amorphous indium gallium oxide with an atomic In:Ga ratio of 1:1, metal with a share of the trapped electrons at an O vacancy holding one H (charge -1; with two electrons trapped on metals) / HSE06 ΔSCF on r2SCAN geometries (remark: not checked against measurements; a learned potential made the glass; without the cell's charged background, about 0.2 eV higher per unit of positive charge; some sites may ionize in a larger cell; some sites aren't minima in HSE06; some sites include a lasting rearrangement of the glass; most sites are probably less stable than at charge +1) / In 3d CLS (min. of 36 In sites, site BE minus average In BE in the defect-free film): -1.16 eV / highest In 3d core-level shift among 36 In sites, relative to the mean In 3d binding energy of the defect-free film: 0.21 eV / In 3d core-level shift (CLS) averaged over the 3 sites with 2 O as bonded neighbours and referenced to the mean In binding energy in the defect-free film: -0.73 eV / In 3d core-level shift (CLS) averaged over the 9 sites with 3 O as bonded neighbours and referenced to the mean In binding energy in the defect-free film: -0.31 eV / In 3d core-level shift (CLS) averaged over the 13 sites with 4 O as bonded neighbours and referenced to the mean In binding energy in the defect-free film: -0.57 eV / In 3d core-level shift (CLS) averaged over the 8 sites with 5 O as bonded neighbours and referenced to the mean In binding energy in the defect-free film: -0.60 eV
amorphous In-Ga-Zn-O (In:Ga:Zn = 10:1:1), In atom (neighbours O at 2.03, 2.07, 2.14, 2.21 and 2.28 Å; nearest metal In at 3.08 Å; 2.16 Å from the defect) at an O vacancy (charge +2; the missing O was bonded to 4 In; nearest metals In at 2.1 Å, In at 2.2 Å, In at 2.5 Å, In at 2.6 Å and Zn at 3.4 Å) / r2SCAN ΔSCF (remark: not checked against measurements; a learned potential made the glass; without the cell's charged background, about 0.2 eV higher per unit of positive charge) / In 3d chemical shift in binding energy, referenced to the average of all In sites in the defect-free film: 0.37 eV
amorphous In-Ga-Zn-O (In:Ga:Zn = 4:1:1), In atom (with a share of the trapped electrons; neighbours O at 2.08, 2.09, 2.15 and 2.22 Å; nearest metal In at 3.08 Å; 2.03 Å from the defect) at an O vacancy (charge 0; the missing O was bonded to 4 In; nearest metals In at 1.8 Å, In at 2.0 Å, In at 2.4 Å, In at 2.7 Å and In at 3.6 Å) / r2SCAN ΔSCF (remark: not checked against measurements; a learned potential made the glass; it may ionize in a larger cell) / In 3d chemical shift in binding energy, referenced to the average of all In sites in the defect-free film: -0.25 eV
amorphous In-Zn oxide (In:Zn = 2:1), In atom (with a share of the trapped electrons; neighbours O at 2.09, 2.14, 2.17 and 2.31 Å; nearest metal In at 2.83 Å; 2.7 Å from the defect) at interstitial H (charge -1; as a hydroxyl; nearest metals Zn at 2.4 Å, In at 2.6 Å, In at 2.7 Å, Zn at 2.8 Å and In at 2.9 Å) / HSE06 ΔSCF on r2SCAN geometries (remark: not checked against measurements; a learned potential made the glass; it may ionize in a larger cell; metals trap two of the electrons, and in HSE06 such forms are almost never as stable as charge +1; includes a lasting rearrangement of the glass; without the cell's charged background, about 0.2 eV higher per unit of positive charge) / In 3d chemical shift in binding energy, referenced to the average of all In sites in the defect-free film: -0.42 eV
bilayer of a-HfO2 on top of a-In2O3, In atom (bonded to 5 O at 2.08 to 2.15 Å; 3.3 Å from the defect's centre; 1.4 Å into the amorphous In2O3 from the interface) at an O vacancy with 2 La in place of 2 Hf beside it (charge +2; 1.5 Å into the amorphous HfO2 from the interface) in a stack / HSE06 ΔSCF (remark: atoms' shifts narrowly missed their lab check; one small model of the interface; includes a wider rearrangement of the stack) / In 3d core-level shift with respect to the mean binding energy in the interior of a-In2O3 without the defect: 0.32 eV
amorphous In-Ga oxide (In:Ga = 3:1), In atom (neighbours O at 2.07, 2.12, 2.17, 2.28, 2.29 and 2.39 Å; nearest metal In at 3.20 Å), defect-free, quenched sample 8 / HSE06 ΔSCF on r2SCAN geometries (remark: not checked against measurements; a learned potential made the glass) / In 3d chemical shift in binding energy, referenced to the average of all In sites in the defect-free film: -0.22 eV
amorphous In-Ga-Zn-O (In:Ga:Zn = 3:2:1), In atom (neighbours O at 2.07, 2.13, 2.18, 2.21, 2.26 and 2.31 Å; nearest metal In at 2.96 Å; 2.97 Å from the defect) at interstitial H (charge +1; as a hydroxyl; nearest metals In at 2.6 Å, In at 2.7 Å, In at 2.7 Å, Ga at 2.8 Å and In at 3.0 Å) / HSE06 ΔSCF on r2SCAN geometries (remark: not checked against measurements; a learned potential made the glass; without the cell's charged background, about 0.2 eV higher per unit of positive charge) / In 3d chemical shift in binding energy, referenced to the average of all In sites in the defect-free film: 0.04 eV
amorphous Al2O3 on bixbyite In2O3(001), In atom (bonded to 5 O at 2.10 to 2.39 Å; 2.5 Å from the defect's centre; 1.1 Å into the bixbyite In2O3 from the interface) at an O vacancy (charge +2; 0.1 Å into the amorphous Al2O3 from the interface) in a stack / r2SCAN ΔSCF on HSE06 geometries (remark: atoms' shifts narrowly missed their lab check; one small model of the interface; includes a wider rearrangement of the stack; a final state kept from drawing electrons into an empty level) / core-level In 3d binding-energy shift (relative to the mean line inside the bixbyite In2O3 without the defect): 1.55 eV
amorphous In-Ga-Zn oxide (In:Ga:Zn = 3:1:1), In atom (with a share of the trapped electrons; neighbours O at 2.15, 2.17, 2.23, 2.32 and 2.33 Å; nearest metal Ga at 3.03 Å; 1.99 Å from the defect) at an O vacancy with one H 2.2 Å away (charge -1; as H on metal; the missing O was bonded to 4 In; the metals nearest to the vacant site are In at 1.8 Å, In at 2.0 Å, In at 2.4 Å, In at 2.6 Å and In at 3.7 Å) / HSE06 ΔSCF on r2SCAN geometries (remark: not checked against measurements; a learned potential made the glass; it may ionize in a larger cell; metals trap two of the electrons, and in HSE06 such forms are almost never as stable as charge +1; without the cell's charged background, about 0.2 eV higher per unit of positive charge) / In 3d chemical shift in binding energy, referenced to the average of all In sites in the defect-free film: -0.27 eV
amorphous In-Ga-Zn-O (In:Ga:Zn = 1:4:1), In atom (with a share of the trapped electrons; neighbours O at 2.12, 2.20, 2.34 and 2.50 Å; nearest metal Ga at 2.67 Å; 1.83 Å from the defect) at an O vacancy holding one H (charge -1; as H on metal; the missing O was bonded to 1 In, 1 Ga and 1 Zn; nearest metals Ga at 1.5 Å, In at 1.8 Å, Zn at 2.3 Å, In at 3.4 Å and Ga at 3.6 Å) / LAK ΔSCF on r2SCAN geometries (remark: not checked against measurements; a learned potential made the glass; metals trap two of the electrons, and in HSE06 such forms are almost never as stable as charge +1; without the cell's charged background, about 0.2 eV higher per unit of positive charge) / In 3d chemical shift in binding energy, referenced to the average of all In sites in the defect-free film: -0.36 eV
amorphous indium zinc oxide with an atomic In:Zn ratio of 1:3, metal with a share of the trapped electrons at an O vacancy (charge 0) / r2SCAN ΔSCF (remark: not checked against measurements; a learned potential made the glass; most sites may ionize in a larger cell; some sites include a lasting rearrangement of the glass) / In 3d core-level shift (CLS) averaged over the 5 sites with 5 O as bonded neighbours and referenced to the mean In binding energy in the defect-free film: -0.31 eV
amorphous indium gallium oxide with an atomic In:Ga ratio of 1:2, In atom (with a share of the trapped electrons; neighbours O at 2.08, 2.15, 2.37 and 2.37 Å; nearest metal In at 2.86 Å; 4.79 Å from the defect) at interstitial H (charge -1; as a hydroxyl; nearest metals Ga at 2.5 Å, Ga at 2.5 Å, Ga at 2.5 Å, Ga at 2.6 Å and In at 2.8 Å) / LAK ΔSCF on r2SCAN geometries (remark: not checked against measurements; a learned potential made the glass; metals trap two of the electrons, and in HSE06 such forms are almost never as stable as charge +1; includes a lasting rearrangement of the glass; without the cell's charged background, about 0.2 eV higher per unit of positive charge) / In 3d chemical shift in binding energy, referenced to the average of all In sites in the defect-free film: -0.43 eV